Calculated properties

crystal, space group, system, measured, method, remark, result
WMo2ReS8, Pmm2, -, -, r²SCAN+D3(BJ), -, unit-cell edge length a 3.164 Å; unit-cell edge length b 12.31 Å; unit-cell edge length c 5.503 Å
NiSb2, Pnnm, "(010) surface, 9.4 Å film", -, LDA, -, N(E) within ~0.2 eV of EF 0.513 states/eV per atom
Pb2ZrTiO6, Cm, "V(O)⁰ (next to 1 Ti and 1 Zr), 30-atom supercell, elemental reference states", -, PBEsol, -, energy of formation 5.03 eV
ordered Sn1.5Si1.5N4, Pm, "Al(Si) (site 1 of 3), substituted fraction x = 1/6", -, HSEsol, -, calculated largest Eg near the Fermi energy 1.870 eV; calculated energy gap between occupied and unoccupied states 0.000 eV; net spin magnetization integrated over the cell 0.999 μB; largest atomic spin magnetic moment 0.242 μB
Hf5S2Se8, P3m1, "Sb substituting for Se (site 2 of 8), 12.5% Sb", -, LDA (VWN), doubtful, net spin magnetization integrated over the cell 0.000 μB; largest atomic spin magnetic moment 0.000 μB
Fe5Co2Pd3, P4/mmm, -, -, r²SCAN+rVV10, -, N(E) within ~0.4 eV of EF 0.567 states/eV per atom; spin polarisation in the vicinity of the Fermi level -57.56 %; largest atomic spin magnetic moment 3.323 μB
ordered W0.25Mo0.75Se2, P-6m2, -, -, r²SCAN+D3(BJ), -, unit-cell edge length a 3.302 Å; unit-cell edge length c 26.07 Å
Si4CGe3, P1, "N substituting for C, 1 in 4", -, r2SCAN, -, N(E) within ~0.4 eV of EF 0.115 states/eV per atom
TiS(10-10) surface, P6_3/mmc, film 5.6 angstroms in thickness, -, PBE, -, surface energy σ 0.88 J/m2
Mo2AlC MAX phase, P63/mmc, "neutral Al vacancy, 32-atom cell, from the pure elements", -, WC, doubtful: it includes the strain energy of another functional's geometry, energy of formation 2.62 eV
IrPtSi2, Pmc2_1, -, -, PET-OMAD-S (machine-learned potential), without LO-TO splitting, top zone-centre optical mode 438 1/cm
AlN(11-20) surface, -, film 4.7 angstroms in thickness, "AlN (wurtzite, P63mc): electron affinity 1.9 eV (298 K)", PBE, -, EA 3.34 eV
PdSe2, Pa-3, "(001) surface, 9.4 Å film", -, PBE, -, surface energy σ 0.20 J/m2
W2TiSnS8, C2/m, -, -, LDA, doubtful: it includes the strain energy of another functional's geometry, mixing enthalpy with respect to Imma WSnS4 and Imma WTiS4 -9.682 meV/atom
Rb2CaH4, -, "(001)-oriented slab, approx. thickness 15 Å, F instead of the outermost H", -, PBEsol, -, EA 0.70 eV
Ti3Ta3Al2C4, P3m1, "vanadium substituting for titanium (site 1 of 3), V doping level: 11.1%", -, LDA, -, N(E) within ~0.4 eV of EF 0.384 states/eV per atom
MoS2, -, "free-standing 2D crystal, at an in-plane biaxial strain of +1.5%", -, HSE06@PBE, -, calculated largest Eg near the Fermi energy 2.228 eV; calculated energy gap between occupied and unoccupied states 2.228 eV
α-HgS(10-10) surface, -, film 11.9 angstroms in thickness, -, PBEsol, -, surface energy σ 0.37 J/m2
orthorhombic FeSe2, -, -, band gap 0.9 eV, PBE0, doubtful, calculated largest Eg near the Fermi energy 2.439 eV; calculated energy gap between occupied and unoccupied states 2.439 eV
Ba3N, P-31m, "neutral N vacancy, 24-atom cell, Ba-rich", -, MACE-MPA-0 (machine-learned potential), -, energy of formation 0.46 eV
ordered Al0.5Ga1.5O3, Cm, -, -, LDA, -, heat of formation -2.44 eV atom⁻¹
MoSSe, Pm, "sheet, 1 layer", -, LDA, -, cleavage energy Ecl 0.33 J/m2
ordered Mg0.5Cd0.5S, R-3m, "Ga(Cd), substituted fraction x = 1/7", -, MS2, doubtful: it includes the strain energy of another functional's geometry, energy of substitution 0.91 eV
delta-MoN, P63mc, "C substituting for N (site 2 of 2), 1 in 16", -, PBE, -, N(E) within ~0.4 eV of EF 0.434 states/eV per atom